Calculated properties

Compound & Symmetry & Case & Theory & Remark & Result \\
\hline
(Al, Ge)-codoped Hf0.5Zr0.5O2 in the antipolar Pbca structure (6.25% and 3.12% cation substitution, respectively, with compensating vacancies at 1.56% of O sites) & - & zero external stress, random alloy modelled by one Zr15Hf14Al2GeO63 SQS & DFT-LDA & not checked against measurements & E − E_Pca2_1 9.8 meV per formula unit \\
B4 ZnO & - & Zn vacancy (V_Zn), charge +1, spin 3/2, about C3v symmetry, nucleus: Zn with 4 O at 1.94 to 2.00 Å, 2.0 Å from the atom with the most spin, mean of 6 alike & r²SCAN on HSE06 geometries & - & eQV_zz/h (⁶⁷Zn) 12.9 MHz; local spin population from Voronoi analysis 0.012 electrons \\
(101) surface of α-cristobalite SiO2 with a single-silanol density of 4.9 nm⁻² & - & C atom (in a molecule with no bond to the surface; bonded to 3 H and O) of intact adsorbed Hf(MeCp)2Me(OMe), adsorbate coverage of 0.61 per nm² & r²SCAN ΔSCF on r²SCAN+rVV10 geometries & its lab check passed, but had no case like this & C 1s BE (vs. E_vac of the adsorbate-free surface, one-point calibration to experiment) 291.57 eV \\
polar o-Hf0.5Zr0.5O2 with 6.25% of the cations replaced by Gd and 1.56% of the O sites left vacant as compensation & - & Hf15Zr15Gd2O63 SQS (one configuration), (001) film strained biaxially by 0%, collective polarization reversal, anions crossing the cation planes, Pbcm-mediated & r²SCAN+rVV10 & not checked against measurements & energy barrier for polarization reversal 145.3 meV per formula unit; reaction energy of polarization switching, E_final − E_initial, without dopant rearrangement 3.9 meV per formula unit; spontaneous polarization P_s (half the switched charge along c) 66.2 μC/cm2 \\
7 at.% F-doped silica glass (SiOF) modeled as Si36F8O68 & - & one Cl2 molecule, lowest-energy site in one cell, centered 3.03 Å from the nearest atom of the pristine glass, shortest contact Cl–O 2.97 Å & rev-vdW-DF2 on r²SCAN+rVV10 geometries & not checked against measurements; the glass is a bond-switching model & incorporation energy relative to the isolated gas species (negative if bound) -0.42 eV \\
ZnInGaO4 & R3m & Pb on Zn's site & r²SCAN & - & number of unpaired electrons in the +2 charge state 0.0; number of unpaired electrons in the +1 charge state 1; number of unpaired electrons in the 0 charge state 0.0; Pb site-projected magnetic moment inside the PAW augmentation sphere, defect charge +1 0.18 μ_B \\
breaking of the Ga-N bond in a cluster model of GaN, GaCl2(H2O)-NH2, on reaction with HBr in the aqueous phase & - & explicit solvation by 3 extra waters, 1 molar etchant in preassociated form, bond from metal to entering group formed first & ωB97M-V/SMD//B3LYP-D4 & this method missed its lab check; the change with temperature is unreliable; the metal has fewer neighbors than in many solids, so may react far more easily than its film; the metal may hold too few waters; ωB97M-V's barriers on metals are below measured ones & Gibbs free energy barrier at 80 °C (largest rise from the reactants or any preceding minimum) 52.1 kJ mol⁻¹; log10 of the reaction rate per bond in 1/s from the Eyring equation at 80 °C with the preassociated etchant complex at 1 M 5.2 \\
GaN (wurtzite), Li content 16.7% and Nb content 16.7% of cation sites & - & zero external stress, random alloy modelled by one Ga32Li8Nb8N48 SQS & r²SCAN+rVV10 & not checked against measurements & cell length a 3.255 Å; c lattice parameter 5.125 Å \\
amorphous Si3N4 with 4.3 NH2 and 4.3 NH per nm² & - & reaction Mo(CO)6 → MoC6O6(NH2)* (in which the surface's Si-N bond parts, with what it took from the surface in brackets) at a full inhibitor layer of benzenethiol (bound by PhSH + NH2* → C6H5S* + NH3; 3.4 per nm²), 1.16 nm² cell, gas at 10 Pa & transition-state theory on ωB97M-V//r²SCAN+rVV10 & not checked against measurements; its edge-sharing tetrahedra may be unusually reactive; one patch of a glass that a learned potential made; the slab has a lower form; with estimated vibrations & lg(r_net / s⁻¹) per site, competing pathways excluded, T = 150 °C -32.9; lg(r_net / s⁻¹) per site, competing pathways excluded, T = 250 °C -26.7; lg(r_net / s⁻¹) per site, competing pathways excluded, T = 350 °C -22.5 \\
ordered Hf0.5Zr0.5O2 & Cmmm, No. 65 & substitutional Sc on the Hf site (Sc_Hf), dopant-favourable growth limit, (Δμ_Sc, Δμ_Hf) = (-8.01, -9.21) eV with respect to the elements & r²SCAN with HSE06 band edges + a polaron self-interaction correction & the host itself is unstable; the chemical potentials are unsure; not checked against measurements & charge-state 0 formation energy (E_F at the VB maximum) 1.67 eV \\
amorphous mixed oxide of indium, gallium and zinc in the atomic proportions 1:2:1 & - & O atom (neighbours Ga at 1.86 Å (which has 5 O), Zn at 1.88 Å (4 O), In at 2.20 Å (5 O); 3.08 Å from the defect) at an O vacancy (charge 0; the missing O was bonded to 3 In; nearest metals In at 1.8 Å, In at 2.0 Å, In at 2.6 Å, Ga at 3.4 Å and Ga at 4.0 Å) & r²SCAN ΔSCF & not checked against measurements; a learned potential made the glass; includes a lasting rearrangement of the glass & E_B(O 1s) − ⟨E_B(O 1s, defect-free film)⟩ -1.10 eV \\
gaseous C3F6 & - & name: hexafluoropropene & ωB97M-V//ωB97X-D3(BJ) & - & VIE 10.90 eV; adiabatic ionization energy (AIE) 10.30 eV; adiabatic electron affinity E_ea 0.29 eV \\
c-BAs & - & substitutional Ga on the B site (Ga_B), charge state 0, 1×10²⁰ defects per cm³ & PBEsol (partly with r²SCAN force constants) + T-matrix and Boltzmann transport & the same calculation in r2SCAN missed its lab check & lattice thermal conductivity (LTC) at T = 200 K 236 W/(m K); lattice thermal conductivity (LTC) at T = 400 K 147 W/(m K); lattice thermal conductivity (LTC) at T = 600 K 112 W/(m K) \\
Si dangling bond with two C back-bonds and one N back-bond near the nitridated SiO2/4H-SiC(11-20) interface & - & 0.6 Å into the 4H-SiC from interface 1, total charge 0, reaction: Si-H + HCl → Si-Cl + H2 & RPBE & one path at one site in one model; not checked against measurements & ΔE‡ (forward) 0.54 eV; reverse activation energy 1.60 eV; reaction energy (negative = exothermic) -1.06 eV \\
gaseous Cu(acac)(NH3) & - & acac: acetylacetonato & PBE0-D3(BJ) & - & min. d(Cu-O) (central atom–ligand) 1.854 Å; r_max(Cu–O), central atom to ligand 2.149 Å; d(Cu-N), centre to ligand 1.924 Å; central Cu atomic charge from intrinsic atomic orbitals 0.63 e; atoms-in-molecules (AIM) charge of the central Cu atom 0.64 e \\
aqueous species [Hf(H2O)8]^4+ & - & square antiprismatic, singlet & B3LYP-D4/C-PCM with no outer waters & - & harmonic wavenumber of the highest-frequency mode 3802 cm⁻¹ \\
H atom transfer from adsorbed SiH2 to the Si-terminated CoSi2(111) surface, leaving SiH* & - & - & r²SCAN+rVV10//rev-vdW-DF2 & not checked against measurements & reaction energy at infinite separation of the adsorbed species -0.53 eV \\
gaseous V(NH2) & - & name: amidovanadium & ωB97X-D3(BJ) & - & V Hirshfeld charge 0.20 e; Hirshfeld fragment charge of the amide (NH2) ligand -0.20 e; V Hirshfeld spin population 3.97; Hirshfeld spin on NH2 0.03 \\
the third intermediate in the aqueous cleavage of the Si-N bond of Si(OH)3-NH2 (a cluster model of silicon nitride) by OH⁻ & - & 3 further explicit waters, etchant at 1 mol/L, associative path; at this point: adduct & ωB97M-V/SMD//B3LYP-D4 & - & Si-N WBO (bond to leaving group) 0.35; net atomic charge of the silicon centre from intrinsic atomic orbitals 1.82 e; leaving N atom charge (IAO) -0.76 e \\
4H-SiC & - & substitutional Bi on the Si site (Bi_Si), 4H polytype, Si(h) site, q = +1, no phonon-carrier scattering, defect concentration 1×10²⁰ cm⁻³, directionally averaged & r²SCAN + T-matrix and Boltzmann transport & this method missed its lab check on dopants that give free carriers; the defect's scattering is probably a little low & lattice thermal conductivity at room temperature with defect scattering from force-constant changes only 317 W/(m K) \\
non-crystalline Ga-Zn oxide of metal composition Ga:Zn = 1:2 & - & O atom (bonded to 1 Ga and 2 Zn; 2.93 Å from the defect) at interstitial H (charge -1; as a hydroxyl; nearest metals Zn at 2.5 Å, Zn at 2.7 Å, Zn at 2.8 Å, Ga at 2.9 Å and Ga at 3.0 Å) & r²SCAN & such values missed their lab check; a learned potential made the glass; it may ionize in a larger cell; metals trap two of the electrons, and in HSE06 such forms are almost never as stable as charge +1 & ¹⁷O quadrupolar coupling constant C_Q 5.23 MHz; η_Q 0.85 \\
Cl atom transfer from adsorbed SiH3Cl to the Si-terminated Mo3Si(110) surface, leaving SiH3* & - & - & optB88-vdW//rev-vdW-DF2 & not checked against measurements & reaction energy at infinite separation of the adsorbed species 0.13 eV \\
isolated Ru adatom on Ru(0001) with in-surface Sb at a concentration of 1/4 ML & - & - & GGA-PBEsol & the same calculation in r2SCAN+rVV10 missed its lab check on metal adatoms; functionals disagree on its spin; the added element's arrangement is assumed & E_b of the adatom relative to the free atom (negative = bound) -5.529 eV \\
alpha-Al2O3 & R-3c & Si on Al's site, charge +1, no free-carrier scattering, 1e20 defects/cm³, averaged over directions & HSE06 (partly with r²SCAN force constants) + T-matrix and Boltzmann transport & the same calculation in r2SCAN missed its lab check on dopants that give free carriers; the defect's scattering is probably a little low & lattice thermal conductivity at room temperature with defect scattering from force-constant changes only 36.0 W/(m K) \\